Simulation summary

Within HSE06, a neutral O interstitial defect in AgBr3Rb (I4/m) (30 atoms per supercell) is found to have a density of states within about 0.4 eV of the Fermi energy of 0.199 states/eV per atom.

Br6Ge2Sc6Si (C2/m) was studied in v2-sregTM, where its density of states within about 0.4 eV of the Fermi energy equals 0.207 states/eV per atom.

ordered Ca4Sb2.5P0.5 (I-4) was studied in r2SCAN+rVV10, where its density of states within about 0.4 eV of the Fermi energy equals 0.551 states/eV per atom.

Ga2NTa3 (P4132) was studied in HSE06, where its density of states within about 0.4 eV of the Fermi energy equals 0.316 states/eV per atom.

The neutral S vacancy (site 2 of 3) in Ba2S4V (P21/m) (28 atoms per supercell) was studied in N12, where its density of states within about 0.4 eV of the Fermi energy equals 0.468 states/eV per atom, its spin polarization P close to the Fermi level equals 65.75 %, its M_tot per cell equals 3.998 Bohr magnetons and its largest atomic spin magnetic moment equals 1.237 Bohr magnetons.

Within r2SCAN, W at the Ti position in anti-CdI2-type dititanium oxide (substituted fraction x = 1/18) is found to have a density of states within about 0.4 eV of the Fermi energy of 0.447 states/eV per atom.

Fe2Ni3PdPt2 (P4mm) was studied in r2SCAN+rVV10, where its density of states within about 0.4 eV of the Fermi energy equals 0.665 states/eV per atom, its spin polarization P close to the Fermi level equals -53.72 % and its largest atomic spin magnetic moment equals 3.459 Bohr magnetons.

Within AM05, Cu2GeNi2SiZn4 (P2/m) is found to have a density of states within about 0.4 eV of the Fermi energy of 0.274 states/eV per atom.

A neutral Ta vacancy in HfZr2TaN4 (P3m1) (32-atom cell) was studied in HSE06, where its density of states within about 0.4 eV of the Fermi energy equals 0.250 states/eV per atom.

Within HSE06, Al5BaMg7 (Cm) is found to have a density of states within about 0.4 eV of the Fermi energy of 0.330 states/eV per atom.

Ga at the Ti position in L21 AlCu2Ti (substituted fraction x = 1/8) was studied in HSE06, where its density of states within about 0.4 eV of the Fermi energy equals 0.303 states/eV per atom.

Within PBEsol, In at the Ga position in ClGa4La3 (I4/mcm) (substituted fraction x = 1/16) is found to have a density of states within about 0.4 eV of the Fermi energy of 0.416 states/eV per atom.

Fe2NiPt2Si2 (Cm) was studied in r2SCAN, where its density of states within about 0.4 eV of the Fermi energy equals 0.503 states/eV per atom, its spin polarization P close to the Fermi level equals -43.71 %, its Voigt–Reuss–Hill shear modulus equals 61.33 GPa, its polycrystalline Young's modulus (Hill) equals 166.5 GPa, its largest atomic spin magnetic moment equals 2.780 Bohr magnetons and its Voigt-Reuss-Hill Poisson ratio ν_VRH equals 0.358.

Cd at the Al position (next to 6 Al and 6 V) in Al3V2 (P4/m) (substituted fraction x = 1/18) was studied in HSE06, where its density of states within about 0.4 eV of the Fermi energy equals 0.421 states/eV per atom.

Nb at the Mo position in Mo2RhTi2 (I4/mmm) (substituted fraction x = 1/10) was studied in HSE12s, where its density of states within about 0.4 eV of the Fermi energy equals 0.336 states/eV per atom.

ordered PdAl0.9375Ga0.0625 (Fm-3m) was studied in HSE06, where its density of states within about 0.4 eV of the Fermi energy equals 0.283 states/eV per atom.

La substituting for Ti (15-fold site) in Ti5Ge3 (P63/mcm) (1 in 20) was studied in r2SCAN, where its density of states within about 0.4 eV of the Fermi energy equals 0.722 states/eV per atom.

Within r2SCAN, Pd3Sn4 (C2/m) is found to have a density of states within about 0.4 eV of the Fermi energy of 0.334 states/eV per atom.

A neutral Co vacancy (next to 4 Co, 4 Ru and 4 W) in TiWRu3Co3 (P4mm) (32-atom cell) was studied in HSE06, where its density of states within about 0.4 eV of the Fermi energy equals 0.683 states/eV per atom.

Within r2SCAN, Bi at the Mo position (site 2 of 6) in CMo6N7Nb2 (P3m1) (4.17% Bi doping) (remark: doubtful: the cells may differ in a second way, such as a distortion that only some of them made, so their differences needn't come from the stated change) is found to have a density of states within about 0.4 eV of the Fermi energy of 0.293 states/eV per atom.

Co at the Ni position in Al4NiRu3 (Pmmm) (25% Co doping) was studied in HLE17, where its density of states within about 0.4 eV of the Fermi energy equals 0.517 states/eV per atom.

Ba at the Ca position in CaHfPd6 (P4/mmm) (substituted fraction x = 1/4) was studied in r2SCAN+SOC, where its density of states within about 0.4 eV of the Fermi energy equals 0.449 states/eV per atom.

Within PBEsol, NbPbTa7 (Imm2) (remark: doubtful: the cells may differ in a second way, such as a distortion that only some of them made, so their differences needn't come from the stated change) is found to have a density of states within about 0.4 eV of the Fermi energy of 0.894 states/eV per atom and a ΔE_mix vs. I4/mmm Nb8Pb and I4/mmm Ta8Pb of -0.186 meV per atom.

Within PBEsol, neutral Rh on the La site in LaMgRh4 (F-43m) (24 atoms per supercell) is found to have a density of states within about 0.4 eV of the Fermi energy of 1.019 states/eV per atom.